DFT results

DFT-LDA predicts that Al2In2P3Sb (R3m) (biaxial ε_∥ = -3%, (11-20) plane) has an electronic DOS in a window of about ±0.2 eV centered on the Fermi energy of 0.072 states/eV per atom. rev-vdW-DF2 gives InGa7Se7S (P3m1) (at 1.5 GPa) a reciprocal of the direction-averaged inverse hole effective mass of 0.181 m₀. LC-ωPBE gives Al2NP (R3m) (at 6 GPa) a volume per atom of 14 Å3/atom. r2SCAN+D3(BJ) gives ordered Hf0.25Zr0.75Se3 (Cm) (-1.5% uniaxial strain parallel to [010]) a reciprocal of the direction-averaged inverse hole effective mass of 0.500 m₀, an E_strain of 2.199 meV/atom and a uniaxial stress (+ tensile, − compressive) of -1.992 GPa. vdW-DF-C09 predicts that PbMoF6 (R-3) (remark: doubtful: it includes the strain energy of another functional's geometry) has a heat of formation of -2.5 eV atom⁻¹. r²SCAN predicts that Al2CoFe5 (Pbam) has a reflectance R at λ = 589 nm of 58.22 %, an index of refraction at 589 nm of 2.726, an extinction coefficient κ (λ = 589 nm) of 3.495, an index of refraction at 193 nm of 1.636 and an extinction coefficient κ (λ = 193 nm) of 1.876. optPBE-vdW gives Ge4Ir3Zr (Pm) (remark: doubtful: it includes the strain energy of another functional's geometry) a heat of formation of -0.3 eV atom⁻¹. r²SCAN gives CoGdGe3 (I4mm) an electronic DOS in a window of about ±0.2 eV centered on the Fermi energy of 0.321 states/eV per atom, a spin polarization near E_F of -2.25 %, a G_H of 55.35 GPa, an aggregate Young's modulus Y (VRH) of 141.7 GPa, a stiffness matrix element C11 of 190.3 GPa and a stiffness matrix element C12 of 65.94 GPa. GGA-PBEsol predicts that AlAs3Ga4N2 (R3m) (+1% uniaxial strain parallel to [1-100]) has a computed band-gap energy of 0.0 eV. B1WC gives C14H16Cl2N2O6 (P-1) (8 GPa) a computed band-gap energy of 2.4 eV. OFR2 predicts that Mg2Lu2Pt3 (R-3m) (on the lattice of Mg2Sc2Pt3) has an electronic DOS in a window of about ±0.2 eV centered on the Fermi energy of 0.450 states/eV per atom. OFR2 gives CaGe2S3 (P-3m1) an electron effective mass m* of 0.25 m₀. r²SCAN predicts that CuRh8 (I4/mmm) (4 GPa) has an a of 7.998 Å, a c-axis lattice parameter of 3.776 Å, a ρ_calc of 12.19 g/cc, an average nearest-neighbour interatomic distance of 2.657 Å, a shortest Rh nearest-neighbour distance of 2.654 Å and a longest Rh–X distance (X = first-shell neighbor) of 2.680 Å. GGA-PBEsol gives ordered Ga0.25Al0.75P (P-43m) a ρ_calc of 2.795 g/cc, an average nearest-neighbour interatomic distance of 2.365 Å, an a of 5.464 Å and an average distance from the P site to its 4 nearest neighbors of 2.366 Å. GGA-PBEsol gives MnNa2S4Sn (I-4) (keeping the Na2MnSnSe4 lattice) a strong-absorption onset (α = 10 μm⁻¹) of 2.556 eV, a reflectance R at λ = 589 nm of 19.41 %, an index of refraction at 589 nm of 2.538, an extinction coefficient κ (λ = 589 nm) of 0.281, an index of refraction at 193 nm of 1.851 and an extinction coefficient κ (λ = 193 nm) of 1.604. B3PW91 predicts that AlAs2In3Sb2 (P-4m2) (+3.6% uniaxial strain parallel to [100]) has a computed band-gap energy of 0.6 eV. GGA-PBEsol gives Al4Ru5W (P4/mmm) a frequency of the lowest Γ-point optical mode (negative values denote imaginary frequencies) of 73.71 cm⁻¹. Experimentally, unstrained ZnSe (cubic, F-43m) has a density of 5.26 g/cm³. GGA-PBEsol predicts that ZnSe (zinc(II) selenide) (P6_3mc) (-2.4% uniaxial strain parallel to [11-20]) has an a of 3.987 Å, a c-axis lattice parameter of 32.71 Å, a ρ_calc of 5.416 g/cc, an average nearest-neighbour interatomic distance of 2.427 Å, a shortest Se nearest-neighbour distance of 2.427 Å and a longest Se–X distance (X = first-shell neighbor) of 2.442 Å. GGA-PBEsol predicts that BaLaO6SrTa (Cm) (+3% strain along [001], no Poisson relaxation) has an E_strain of 9.376 meV/atom and a uniaxial stress (+ tensile, − compressive) of 6.604 GPa. rMGGAC gives SSb3Y4 (Pmm2) (biaxial ε_∥ = +1.5%, (100) plane) an electronic DOS in a window of about ±0.2 eV centered on the Fermi energy of 0.355 states/eV per atom. r²SCAN predicts that O4Sn3Zn (Amm2) has a computed minimum direct energy gap of 2.311 eV. r2SCAN+rVV10 gives CsInTe (Cmcm) a computed band-gap energy of 0.0 eV. r²SCAN gives Al3Co3Pt2 (R-3m) (keeping the Co3Pt2Ni3 lattice) an electronic DOS in a window of about ±0.2 eV centered on the Fermi energy of 0.357 states/eV per atom, a spin polarization near E_F of -20.53 % and a maximum site-projected spin moment of 1.880 μ_B. r2SCAN+D3(BJ) gives ClPTa (Cm) (biaxial ε_∥ = -2%, (001) plane) an electronic DOS in a window of about ±0.2 eV centered on the Fermi energy of 0.328 states/eV per atom, an E_strain of 7.218 meV/atom and a half-trace of the in-plane stress tensor (compression negative) of -2.659 GPa. GGA-PBEsol gives Ba2Cd2Cu2Te5 (P1) a computed band-gap energy of 0.7 eV. r2SCAN+rVV10 predicts that stannite-type CuInMn2Se4 has a reciprocal of the direction-averaged inverse hole effective mass of 0.743 m₀ and a maximum site-projected spin moment of 4.330 μ_B. HSE gives Sc2Se2Te (Immm) (biaxial ε_∥ = +0.5%, (001) plane) a longest Te–X distance (X = first-shell neighbor) of 2.907 Å and a lattice strain Δd/d_0 of the (001) planes of -0.380 %. r²SCAN gives CdPbSTe (R3m) (biaxial ε_∥ = -1.5%, (0001) plane) a computed minimum direct energy gap of 0.870 eV. r²SCAN gives monoclinic gallium sesquisulfide (Cc) an electron effective mass m* of 0.28 m₀. r²SCAN predicts that Al3NiY3Zn2 (P-62m) has a volume per atom of 19 Å3/atom. optB86b-vdW+SOC gives Mg2Ni3Pt3 (Pmmm) an electronic DOS in a window of about ±0.2 eV centered on the Fermi energy of 1.017 states/eV per atom, a maximum site-projected spin moment of 0.467 μ_B and a maximum on-site orbital magnetic moment (absolute value) of 0.054 μ_B. DFT-LDA predicts that Cu2Mg3PtY3 (P-62m) has a heat of formation of -0.4 eV atom⁻¹.